DFT results

At the DFT (r2SCAN) level, RuCoTiSi in #216 shows an occupation n_3p per Si atom of 3.0 and a silicon 3p band centre (filled states only, Fermi level at zero) of -4.74 eV.
According to DFT (r2SCAN), GaCr3S6 in P3m1 has a theoretical band gap of 0.00 eV.
According to r2SCAN+U, InMnBi2O6 in #1 has a Bader partial charge averaged over Bi sites of 1.91 e, a Bader partial charge averaged over Mn sites of 1.83 e, a Bader partial charge averaged over In sites of 1.95 e and a Bader partial charge averaged over O sites of -1.27 e.
According to DFT (r2SCAN), CuNbSc2 in #123 has an electronic DOS at the Fermi energy of 0.77 per eV per atom.
At the DFT (r2SCAN) level, barite-type BaSeO4 shows a density-of-states mass of conduction electrons of 0.57 m_0, an effective conduction band density of states (300 K) of 1.1e+19 cm⁻³, an energy difference between the first and second conduction bands of 0.68 eV, a hole mass of 5.7 m_0, a density of states effective mass of holes of 8.4 m_0 and a N_v at 300 K of 6.1e+20 cm⁻³.
At the r2SCAN+rVV10 level, Ba3DyInS6 in R-3c (remark: 4f levels left out) shows a theoretical band gap of 2.92 eV.
According to r2SCAN+U, Co3Yb2O8 in #5 has a cell volume per atom of 10.8 Å³/atom.
At the r2SCAN+U level, CoEuTeO6 in #163 shows a principal component of the electric field gradient at the oxygen site of -10.1 ×10²¹ V/m², an oxygen electric field gradient (EFG) asymmetry parameter of 0.85, a size of the O NMR quadrupolar coupling C_Q of 6.24 MHz and a highest NQR transition frequency for O of 1.69 MHz.
At the r2SCAN+U level, ZnNiVO9P2 in #62 shows a hole effective mass along b of 3.4 m_0.
At the r2SCAN+rVV10 level, GaSCl in #31 shows an occupation n_4s per Ga atom of 0.9, a VBM-referenced center of mass of the occupied Ga 4s partial DOS of -7.18 eV, an occupation n_4p per Ga atom of 1.6, an occupation n_3p per S atom of 4.5, a VBM-referenced center of mass of the occupied S 3p partial DOS of -2.30 eV and an occupation n_3p per Cl atom of 5.4.
According to DFT (r2SCAN), Zn5Ca in #191 has a bandwidth of hyperbolic dispersion of 0.00 eV and an average imaginary part of the interband relative permittivity (800–2500 nm) of 29.
According to DFT (r2SCAN), Cu3Pd12Nb in #123 has a N_4d(E_F) of Nb in states/(eV·Nb atom) of 0.66, a N_4d(E_F) of Pd in states/(eV·Pd atom) of 0.85 and a N_3d(E_F) of Cu in states/(eV·Cu atom) of 0.18.
According to DFT (r2SCAN), PtIrGe6S2 in #2 has an unscreened plasma frequency of 2.93 eV, a Fermi-surface rms average of v_F of 4.45 ×10⁵ m/s, a figure of merit ρ_0λ of 27.6 ×10⁻¹⁶ Ω m², a minimum plasma frequency of 2.09 eV, a maximum Drude plasma frequency of 3.53 eV and a ρλ along the most favorable axis of 19.0 ×10⁻¹⁶ Ω m².
According to DFT (r2SCAN), CrRh2Te4 in C2/m has a largest spin magnetic moment in an atom-centered sphere of 3.55 μ_B.
According to r2SCAN+rVV10, Bi2FeHo6 in #189 has a ħω_p (intraband, unscreened) of 1.89 eV, a minimum Drude plasma frequency over polarization directions of 1.77 eV, a lowest plasmon energy of 14.07 eV, a solar absorptance at zero transmittance of 51 %, a fraction of daylight transmitted by a 10-nm-thick film of 34 % and a bandwidth of hyperbolic dispersion of 0.00 eV.
According to DFT (r2SCAN), Ta2SrN4 in #63 has a principal component of the electric field gradient at the strontium site of -7.14 ×10²¹ V/m², a strontium electric field gradient (EFG) asymmetry parameter of 0.14, a size of the Sr NMR quadrupolar coupling C_Q of 52.6 MHz, a highest NQR transition frequency for Sr of 8.76 MHz, a principal component of the electric field gradient at the tantalum site of 15.1 ×10²¹ V/m² and a tantalum electric field gradient (EFG) asymmetry parameter of 0.57.